Q: What does DD-r²SCAN give for the vacancy in diamond cubic Si (total magnetization (μB): 1 for q = -1, 0 for q = -2) (remark: the spin is unsure; a lower electronic state was found; such values missed their lab check)?
A: The E_abs for electron photoemission to the conduction band from q = -2 (vertical) is 0.41 eV and the Eem for hole capture at q = -2 (vertical, if radiative) is 0.74 eV.

Task: estimate the DFT (r2SCAN) result for an O atom (bonded to 1 Ga and 2 Zn; 3.32 Å from the defect) at an O vacancy (charge 0; the missing O was bonded to 2 In and 2 Zn; nearest metals Zn at 1.7 Å, In at 1.7 Å, In at 2.3 Å, Zn at 3.0 Å and Ga at 3.5 Å) in amorphous phase of In-Ga-Zn-O with 1:1:2 cation stoichiometry (remark: such values missed their lab check; a learned potential made the glass; the structure isn't a minimum in HSE06).
Answer: ¹⁷O quadrupolar coupling constant C_Q 3.04 MHz and quadrupole asymmetry parameter η 0.62

Task: estimate the r²SCAN+SOC + Boltzmann transport with a constant relaxation time result for hexagonal SeSn3Zr5 (space group #193) (r2SCAN-optimized geometry) (remark: the same calculation in r2SCAN missed its lab check on Hall coefficients for a constant mean free path; the mean Hall coefficient's sign depends on the scattering that is assumed; so anisotropic that a polycrystal's value can lie far from the mean).
Answer: ordinary Hall coefficient for B ∥ a and ωcτ ≪ 1 at 295 K (RH < 0 for electrons) 13.1 ×10⁻¹⁰ m³/C, ordinary weak-field Hall coefficient at 295 K with the field along the c axis (negative for electron-like carriers) -2.62 ×10⁻¹⁰ m³/C and ordinary RH at 295 K (low-field limit, directional average, negative if electron-like) 7.84 ×10⁻¹⁰ m³/C

Q: What does PBEsol on HSE06 geometries give for Al on Si's site next to As on Si's site in alpha-quartz SiO2 (space group P3221) (charge -1, spin 1/2, about C1 symmetry, nucleus: Si with 4 O at 1.61 to 1.62 Å, 3.12 Å from the atom with the most spin) (remark: this charge is never the stable one)?
A: The net spin within the atom's Voronoi cell is 0.006 electrons.

Q: What does PBE0-D3(BJ)//ωB97X-D3(BJ) give for the gas-phase dissociative electron attachment e⁻ + InCl(NEt2) → InCl + NEt2⁻ (remark: not checked against measurements)?
A: The Eth (thermochemical, 0 K) is -0.03 eV.

Q: What does r²SCAN+rVV10 give for a surface Ru atom (bonded to 9 Ru, and to F of the adsorbate; level with the adsorbate-free surface's top heavy atom) beside intact adsorbed SiMe3F on bare Ru(0001) (coverage 0.99 per nm²) (remark: at best metastable, as a reacted form is lower)?
A: The minimum Ru–Ru bond length is 2.59 Å, the maximum bond distance r_max(Ru–Ru) is 2.72 Å and the surface–adsorbate Ru–F bond length is 2.36 Å.

Q: What does rev-vdW-DF2 give for Si2H6 on the Si-terminated (111) surface of NiSi2?
A: The internal Si-H bond length of the adsorbate is 1.50 Å and the internal Si-Si bond length of the adsorbate is 2.35 Å.

Task: estimate the unimolecular rate theory on ωB97M(2)//PBE0-D3(BJ) result for gaseous SiCl2F2 (10 Pa in N2 diluent (100 Pa)) (remark: the same calculation in ωB97M-V missed its lab check on main-group rates).
Answer: common logarithm of the upper bound to the total one-step unimolecular thermal decomposition rate in s⁻¹ at 100 °C -50.0, common logarithm of the upper bound to the total one-step unimolecular thermal decomposition rate in s⁻¹ at 200 °C -36.1, common logarithm of the upper bound to the total one-step unimolecular thermal decomposition rate in s⁻¹ at 300 °C -27.1 and common logarithm of the upper bound to the total one-step unimolecular thermal decomposition rate in s⁻¹ at 400 °C -21.0

Q: What does hybrid DFT (HSE06) give for H_i at the SiO2/GaN interface for both polarities of GaN (2.2 Å into GaN from interface 2, N face (000-1) of GaN against SiO2, bonded to 1 N at charge +1 and to 3 Ga at charge -1) (remark: one site in one model; one charge is only metastable; this method missed its lab check; includes rebonding)?
A: The vertical transition level relative to the valence band maximum of GaN, q = 0 → +1 is -0.08 eV, the lattice relaxation energy following the vertical 0 → +1 transition is 4.50 eV and the mass-weighted structural difference between the equilibrium geometries in charge states +1 and 0 is 8.5 amu^½ Å.

Task: estimate the HSE06 on r²SCAN geometries result for an O atom (bonded to 1 Ga and 2 Zn; to 1 Ga and 3 Zn without the defect; 1.64 Å from the defect) at interstitial H (charge -1; as a hydroxyl; nearest metals Ga at 2.3 Å, Ga at 2.5 Å, Ga at 2.6 Å, Zn at 3.1 Å and Zn at 3.1 Å) in amorphous Ga-Zn-O with Ga:Zn = 1:2 (remark: such values missed their lab check; a learned potential made the glass; metals trap two of the electrons, and in HSE06 such forms are almost never as stable as charge +1).
Answer: ¹⁷O quadrupolar coupling constant C_Q 3.39 MHz

Q: What does a collision-limit estimate on PBE0-D3(BJ) give for the gas-phase reaction SeCl2 → SeCl + Cl (remark: not checked against measurements)?
A: The log10 of the upper-bound first-order rate constant (s⁻¹) in the high-pressure limit at 200 °C is -11.4, the log10 of the upper-bound first-order rate constant (s⁻¹) in the high-pressure limit at 300 °C is -6.7 and the log10 of the upper-bound first-order rate constant (s⁻¹) in the high-pressure limit at 400 °C is -3.3.

Q: What does HSE06 on r²SCAN+rVV10 geometries give for α-PbO2-type TiO2 with 2 Y for Ti and 1 W for Ti in 8 formula units (lowest arrangement found, stress-free) (remark: the same calculation in r2SCAN+rVV10 missed its lab check; the α-PbO2-type cell is partly reconstructed; these methods wrongly put other TiO2 phases below rutile; the α-PbO2-type cell's phonons weren't tested)?
A: The E − E_rutile is -173.1 meV per formula unit.

Q: What does hybrid DFT (HSE06) give for Pd adatom on a freestanding 2H-MoS2 monolayer (remark: such sites, shapes and spins missed their lab check)?
A: The h_Pd above the outer atomic plane (q = 0) is 1.35 Å and the Bader charge of the Pd atom in charge state 0 is 0.15 e.

Task: estimate the HSE06+rVV10 on r²SCAN+rVV10 geometries result for one In atom on a free-standing trigonal-prismatic (1H) MoTe2 monolayer missing one Te atom from its upper face (remark: the same calculation in r2SCAN+rVV10 missed its lab check).
Answer: binding energy at the global-minimum site with respect to the free atom, positive if bound 3.32 eV, saddle-point energy for permeation relative to the free atom 0.61 eV, energy at the global minimum site vs. adatom on the pristine sheet -1.87 eV and energy at the top of the pass-through path measured from the adatom state on the pristine monolayer 2.06 eV

Task: estimate the r²SCAN+rVV10 result for the reaction 1/2 S2(g) → S(surface) on initially bare Mo(100), after adsorbing 15.2 S per nm² (0.79 nm² cell) (remark: this method missed its lab check; a rebuilt layer, which a real surface needn't reach; r2SCAN+rVV10's magnetism here may be an artefact).
Answer: mean ΔE_rxn from zero up to this coverage -3.00 eV and mean energy of reaction for raising the coverage from 10.1 per nm² to this value -1.51 eV

Task: estimate the RPBE//r²SCAN+rVV10 result for the reaction O-H* + HfCp(NMe2)3 → O-Hf(C5H5)(NMe2)2* + HNMe2 (first ligand exchange) on hydroxylated monoclinic HfO2(-111) with 2.3 terminal and 2.3 bridging OH/nm² (periodic surface cell, 1.31 nm²) (remark: r2SCAN+rVV10 missed its lab check on barriers; a barrierless path may exist; a higher saddle may lie on the way; a lower path may exist; other bonds change too).
Answer: reverse activation energy from the adsorbed products 1.17 eV

Task: estimate the B2GP-PLYP-D3(BJ)//ωB97X-D3(BJ) result for gaseous SiF4(thf) (name: tetrafluoro(tetrahydrofuran)silicon) (remark: not checked against measurements).
Answer: vertical ionization energy 11.04 eV and adiabatic ionisation potential (AIP) for forming the cation as weakly bound fragments 9.39 eV

Q: What does r²SCAN + T-matrix and Boltzmann transport give for Ir on the Al site in wurtzite AlN (space group #186) (defects of charge +2 at 1 × 10²⁰ cm⁻³, no scattering by free electrons or holes) (remark: this method missed its lab check on dopants that give free carriers; the defect's scattering is probably a little low)?
A: The ⟨τph-def⁻¹⟩ at 2 THz (IFC perturbation only) is 0.53 ns⁻¹, the ⟨τph-def⁻¹⟩ at 3 THz (IFC perturbation only) is 3.8 ns⁻¹, the ⟨τph-def⁻¹⟩ at 4 THz (IFC perturbation only) is 26 ns⁻¹, the ⟨τph-def⁻¹⟩ at 6 THz (IFC perturbation only) is 70 ns⁻¹, the ⟨τph-def⁻¹⟩ at 8 THz (IFC perturbation only) is 98 ns⁻¹ and the ⟨τph-def⁻¹⟩ at 12 THz (IFC perturbation only) is 90 ns⁻¹.

Task: estimate the DFT (PBEsol) result for the step along [011] on the Al-terminated (100) surface of cubic AlNi (space group #221) (unreconstructed, one layer high, from the vicinal (6 -1 1) surface with terraces 12.2 Å wide, second lowest-energy edge termination in PBEsol at midway chemical potentials, whose least coordinated atom is Al with 6 neighbours, stoichiometric).
Answer: decrease in step formation energy per step period upon structural relaxation 163 meV, excess broken bonds over the flat terrace per repeat unit of the step edge (bond length ≤ 2.98 Å) 6, unit cell length along the step edge 4.05 Å and height of the surface step 2.86 Å

Task: estimate the DFT (r2SCAN) result for an O atom (bonded to 1 In, 1 Ga and 1 Zn; 2.86 Å from the defect) at an O vacancy holding one H (charge -1; as H on metal; the missing O was bonded to 2 In and 1 Zn; nearest metals In at 1.6 Å, In at 1.8 Å, Zn at 2.2 Å, Zn at 2.6 Å and In at 3.4 Å) in amorphous InGaZnO4 of low density (5.24 g/cm³) (remark: not checked against measurements; a learned potential made the glass; metals trap two of the electrons, and in HSE06 such forms are almost never as stable as charge +1; without the cell's charged background, about 0.2 eV higher per unit of positive charge; with the core hole its sign may differ).
Answer: O 1s XPS binding energy shift (initial-state approximation) referenced to the mean of all O sites in the defect-free film -0.31 eV and initial-state O 1s core-level shift (CLS) from the same atom's binding energy in the pristine structure -0.03 eV

Task: estimate the ωB97M-V/SMD//B3LYP-D4 with no outer waters result for [SbF2(OH)4]⁻(aq) (octahedral coordination, spin singlet).
Answer: highest occupied MO energy -10.961 eV, orbital energy of the possibly diffuse LUMO 0.289 eV, solvation energy ΔE_solv in implicit solvent -292.1 kJ mol⁻¹ and μ (center-of-mass origin) 7.47 D

Q: What does r²SCAN with HSE06 band edges give for Mo on the Zr site in ferroelectric orthorhombic O2Zr (remark: such peaks were too low in GaN)?
A: The free-to-bound emission peak (radiative electron capture, initial q = +1) is 1.89 eV.

Task: estimate the ωB97M-V//ωB97X-D3(BJ) result for the gas-phase dissociative electron attachment e⁻ + GaS → Ga + S⁻ (remark: not checked against measurements).
Answer: Eth (thermochemical, 0 K) 1.38 eV

Task: estimate the r²SCAN+rVV10 on rescaled r²SCAN geometries result for N trapped at a vacancy of Al in Ru2Al3 (space group I4/mmm) (the lowest of the inequivalent Al sites, N next to 1 Al and 4 Ru) (remark: not checked against measurements).
Answer: Eb of interstitial N to the vacancy (no ZPE, Eb > 0 for attraction) 0.72 eV and energy released when the vacancy captures an interstitial N atom (positive if exothermic, with r²SCAN zero-point correction) 0.74 eV